At the r2SCAN level, SrBi3Fe3TiO12 (R3) shows a largest local magnetic moment (spin contribution) of 4.041 μ_B.
According to HSE06, Cl3 Ge1 Rb1 (R-3) (remark: doubtful: two programs disagree under PBEsol) has a unit cell dimension a of 8.020 Å.
According to PBEsol, Br1 Cl3 Ga1 Na1 (Cm) (uniaxially strained by -2.4% along [010]) has an electron effective mass m* of 0.61 m_0.
According to PET-OMat-S (machine-learned potential), CsRbCdFeH6 (P3m1) has a ΔH_f of -0.15 eV atom⁻¹.